Computed values

Hg2ClI (I4mm) was studied in LDA (VWN), where its calculated minimum direct band gap equals 2.359 eV.

K₂ClBr (P4mm) was studied in PBE, where its enthalpy of formation equals -1.8 eV/atom.

GeSi₂O₆ (C222) (with the lattice vectors of SnSi₂O₆) was studied in PBE, where its calculated electronic band gap equals 3.5 eV.

Within r2SCAN, Ni3Sn2Bi2 (C2/m) (+4.5% biaxial strain in the (001) plane, other dimensions held) is found to have an average nearest-neighbor distance of 2.733 Å, a minimum first-shell coordination distance d_min of Sn of 2.731 Å and a maximum first-shell Sn–neighbour separation r_max of 2.851 Å.

Within PBEsol, fluorite-type CoSi2 (Fm-3m) (-1% biaxial strain in the (001) plane) is found to have a density ρ of 5.099 g/cm3, an average nearest-neighbor distance of 2.301 Å, a minimum first-shell coordination distance d_min of Co of 2.301 Å, a maximum first-shell Co–neighbour separation r_max of 2.301 Å and a lattice strain perpendicular to the (001) planes of 1.249 %. Experimentally, unstrained CoSi2 (cubic, Fm-3m) has a density of 4.95 g/cm³.

Within LDA, BiSbS₃ (C2) (+1.2% biaxial strain parallel to (100)) is found to have a calculated minimum direct band gap of 1.444 eV.

MgZn₄O₅ (C2/m) (-0.5% biaxial strain parallel to (001)) was studied in MACE-MPA-0+D3(BJ) (machine-learned potential), where its strain energy equals 0.446 meV/atom and its mean biaxial stress (tension positive) equals -1.460 GPa.

hcp nickel was studied in PBE, where its magnetization M equals 0.6 μB/atom. Measurements on Ni (Fm-3m) find a saturation moment per atom of 0.606 μB (at absolute zero).

Within PBE, RbAgSe (I4/mmm) is found to have a calculated electronic band gap of 1.5 eV.

Within RPBE+D3, GaAlN₂ (P3m1) (P3m1 configuration, 12% heteroatomic pairs) (remark: doubtful: it includes the strain energy of another functional's geometry) is found to have an enthalpy of formation of -0.8 eV/atom.

A 2D sheet of BiTaTe₂Se₂ was studied in PBE, where its work function φ equals 5.2 eV.

Zr₂HfC₃ (I4/mmm) (with the lattice vectors of Zr₂TaC₃) was studied in r2SCAN, where its DOS within ~0.2 eV of EF equals 0.118 states/eV per atom.

FeCoNi₂ (Pmmm) (-1% biaxial strain parallel to (001)) was studied in PBEsol, where its DOS within ~0.2 eV of EF equals 0.862 states/eV per atom, its ⟨vF⟩ equals 2.809 10⁵ m/s, its spin polarization ratio near the Fermi energy equals -64.42 %, its largest local spin magnetic moment μ_spin equals 2.598 μ_B, its strain energy equals 3.507 meV/atom and its mean biaxial stress (tension positive) equals -5.061 GPa.

Within r2SCAN+rVV10, Ga₃N₂Sb (P3m1) (+1.5% biaxial strain parallel to (0001)) is found to have a cell parameter a of 3.205 Å, a unit-cell parameter c of 11.35 Å, a density ρ of 5.903 g/cm3, an average nearest-neighbor distance of 2.084 Å, a minimum first-shell coordination distance d_min of N of 1.947 Å and a maximum first-shell N–neighbour separation r_max of 1.989 Å.

Within PBE, Al₇P₄As₃ (Cm) is found to have a harmonic average of the effective mass of holes over crystal directions of 0.313 m₀.

Within MS2, Ag₂CuSn (P6̄m2) (at p = 8 GPa) is found to have a DOS within ~0.2 eV of EF of 0.318 states/eV per atom.